Calculations on Y3Fe4Al2 (P-1) with DFT-r2SCAN yield a net magnetization of 0.00 μ_B/atom. Calculations on Gd12BiTa3O28 (C2/m, #12) with DFT-r2SCAN yield a shear modulus of elasticity of 80 GPa and a tensile modulus of 201 GPa. Calculations on Zr4Rh2N (Fd-3m, #227) with DFT-r2SCAN yield a theoretical Eg of 0.00 eV. Calculations on V2Rh5Ge (P4/mmm, #123) with DFT-r2SCAN yield a formation enthalpy of -0.43 eV per atom. Calculations on ScIn2Sn (P4/mmm, #123) with DFT-r2SCAN yield a volume of 23.3 A^3/atom. With DD-r²SCANH with spin-orbit coupling, we obtain for Zn2TaN3 (Cmc21, #36) an energy by which the lowest direct gap exceeds the band gap with the DD-r2SCANH functional of 0.06 eV. Calculations on Cs2HgSiTe4 (110) (I-42m, #121) with r²SCAN+rVV10 yield an E_surf of 0.25 J/m^2. With DFT-r2SCAN, we obtain for a neutral Ga vacancy in LaRhGa3 (Cmcm) a change in net spin moment caused by a single vacancy of 0.00 Bohr magnetons. With DFT-r2SCAN, we obtain for TbNiSi2 (Cmcm, #63) a shear modulus of elasticity of 74 GPa and a tensile modulus of 188 GPa. Calculations on Ca2WO5 (P21/c, #14) with r²SCAN+U yield a bulk modulus K of 123 GPa. Calculations on ordered AgIn0.5Al0.5O2 (P2/m, #10) with DFT-r2SCAN yield a formation enthalpy of -1.66 eV per atom. With r²SCAN, quasi-harmonic to first order, we obtain for ScNiZn (Cmcm) a r2SCAN-calculated average linear thermal expansivity at room temperature of 12.2 ppm/K, an average linear thermal expansion coefficient from 300 to 1000 K calculated with r2SCAN of 12.8 ppm/K, a r2SCAN Grüneisen parameter γ at room temperature of 1.58 and a r2SCAN thermal pressure coefficient at room temperature of 4.09 MPa/K. With DFT-PBEsol, we obtain for Hf2BBi (P63/mmc) a ρ of 12.77 g cm⁻³, a decomposition energy ΔEd (compound minus competing phases) of 5 meV/atom and a density of states at the Fermi energy of 0.44 per eV per atom. With DFT-HSE06, we obtain for KHo2CuSe4 (Cmcm, #63) (remark: 4f levels left out) a theoretical Eg of 1.68 eV. Calculations on elpasolite cesium sodium yttrium fluoride (100) with DFT-r2SCAN yield a VBM depth below vacuum of 6.98 eV. With DFT-r2SCAN, we obtain for an interstitial N atom (N(i)) in Ti3Ni7 (C2/m, #12) a binding energy of an extra nitrogen atom to the host lattice of 1.12 eV, a volume change on inserting one N atom of 7.5 Å³ and a ΔM_tot of the cell on adding one N atom of 0.00 Bohr magnetons. With DFT-r2SCAN, we obtain for the (10-13) surface of TaRu3 (P-6m2) an E_surf of 2.76 J/m^2. Calculations on Ba3Al3N5 (P-1) with DFT-r2SCAN yield a shear modulus of elasticity of 47 GPa and a tensile modulus of 121 GPa. Calculations on the (101) surface of eta-Ta2N3 (Pnma) with DFT-r2SCAN yield an electron work function of 5.18 eV. Calculations on KV3O8 (potassium trivanadate) (P21/m, #11) with DFT-r2SCAN yield a ρ of 3.33 g cm⁻³, a decomposition energy ΔEd (compound minus competing phases) of -7 meV/atom and an atomisation energy per atom of 5.64 eV per atom. With RPBE, we obtain for the (11-21) surface of TaGe2 (P6222) an E_ads(H) from RPBE of -0.23 eV, an E_ads of NH2 (RPBE) of -0.82 eV and a ΔE_H* − ΔE_NH2* from RPBE of 0.60 eV. Calculations on Ba2Nb2TeO10 (Pbca, #61) with r²SCAN+rVV10 yield a shear modulus of elasticity of 48 GPa and a tensile modulus of 121 GPa. Calculations on Y3AlN (Pm-3m, #221) with r²SCAN, harmonic yield a softest optical mode frequency at the Γ point (r2SCAN, negative for an unstable mode) of 143 cm^-1, a highest optical phonon frequency at the Gamma point calculated with r2SCAN without LO/TO splitting of 423 cm^-1, a r2SCAN minimum phonon frequency ω_min over cell-doubling modes (< 0 if imaginary) of 51 cm^-1, a largest-magnitude imaginary frequency in the r2SCAN phonon spectrum (shown as negative, 0 if none) of 0 cm^-1, a maximum phonon wavenumber at the r2SCAN level of 467 cm^-1 and a r²SCAN mean phonon frequency of 212 cm^-1. With r²SCAN+rVV10, we obtain for Mn7InN2 (P4/mmm, #123) a volume of 12.8 A^3/atom.